formula & space group & case & method & remark & result \\
\hline
CoH6K2Mg & No. 147 & - & DFT-r2SCAN & - & cell parameter a 5.769 Å; lattice constant c 4.820 Å \\
MnNi4Sc & No. 216 & - & DFT-r2SCAN & - & cell parameter a 6.729 Å \\
Mo3Si4Zr2 & No. 14 & - & DFT-r2SCAN & - & cell parameter a 6.700 Å; lattice parameter b 6.739 Å; lattice constant c 6.594 Å; ρ 6.882 g cm⁻³; mean nearest-neighbour distance 2.540 Å; β angle of the conventional unit cell 109.2 deg \\
Rh2V3 & No. 139 & - & DFT-r2SCAN & - & cell parameter a 2.943 Å; lattice constant c 15.58 Å; ρ 8.830 g cm⁻³; mean nearest-neighbour distance 2.520 Å; shortest interatomic distance 2.510 Å \\
2H-S2W & No. 194 & Zn on the W site, 1 out of 8 & r2SCAN+D3(BJ) & - & cell parameter a 3.208 Å; lattice constant c 12.27 Å; average distance from the dopant site to its 6 nearest neighbors 2.456 Å; ΔV_atom/V_atom 1.451 % \\
Rh2Ta & No. 194 & - & DFT-r2SCAN & - & cell parameter a 4.390 Å; lattice constant c 5.429 Å \\
Fe2W Laves phase & - & Hf on the W site, doped with 25% hafnium & DFT-PBEsol & doubtful & cell parameter a 4.658 Å; lattice constant c 7.721 Å; average distance from the dopant site to its 16 nearest neighbors 2.792 Å; ΔV_atom/V_atom 2.754 % \\
Ta4Ga2C & Pbam & - & DFT-r2SCAN & - & cell parameter a 7.214 Å; lattice parameter b 9.911 Å; lattice constant c 3.077 Å; ρ 13.21 g cm⁻³; mean nearest-neighbour distance 2.322 Å; shortest interatomic distance 2.159 Å \\